First-principles data

Formula & Space group & Case & Method & Remark & Result \\
\hline
CaAuBiSe3(010) surface & #11 & 4.0 Å film & HSE06 & - & electron affinity 3.78 eV \\
Sc2Co3Cu3Au & #8 & - & PBEsol & - & net spin moment 0.35 μB per atom \\
PdPS (palladium phosphide sulfide) & #60 & ultrathin sheet, 1 layer & r²SCAN+rVV10 & - & cleaving energy 0.47 J m⁻² \\
B4PAs2Sb & #25 & - & DD-RSH-CAM & - & calculated width of the largest electronic gap close to E_F 1.180 eV; calculated gap between the highest occupied and lowest unoccupied levels 1.180 eV \\
BaCN2 & R-3c & Ca substituting for Ba, 1 in 12 & r²SCAN+SOC & doubtful: it includes the strain energy of another functional's geometry & ΔE_sub -0.04 eV \\
SrIrCoO6(11-20) surface & #149 & 10.1 Å film & r2SCAN & doubtful & surface energy per unit area 0.83 J m⁻² \\
In2AsSb(010) surface & #12 & 10.1 Å film & LDA & doubtful: it includes the strain energy of another functional's geometry & surface energy per unit area 0.57 J m⁻² \\
MnFeSi4 & #123 & point defect Ge_Si (next to 4 Mn and 1 Si), 1 in 36 & r2SCAN & - & lattice parameter a 2.717 angstrom; cell length c 10.23 angstrom; avg. dopant–NN distance (5 neighbors) 2.422 angstrom; change in average atomic volume 0.445 % \\
α-cobalt metal(0001) surface & #194 & 9.9 Å film & PBEsol & - & DOS within ~0.2 eV of E_F 0.952 states/eV per atom; spin polarisation of the electronic states near the Fermi level -66.89 %; maximum local spin moment 1.663 Bohr magnetons; magneto-crystalline anisotropy energy per atom (positive values indicate an easy axis) 0.074 meV per atom; MCA energy per film area (positive: easy axis, negative: easy plane) 1.131 mJ/m²; local orbital moment on the most magnetic species 0.073 Bohr magnetons \\
Mg2Au3Ag3 & #71 & - & PBEsol & - & V/N 17.1 A^3/atom \\
Zr2Co2Au & P4/mbm & neutral Co-on-Zr antisite, 30-atom cell, from the pure elements & r2SCAN & doubtful: the cells may be in different spin or electronic states, so their differences needn't come from the stated change & E_f 0.53 eV \\
Mo4Co3 & P6/mmm & - & LDA & - & bulk modulus K 310 GPa \\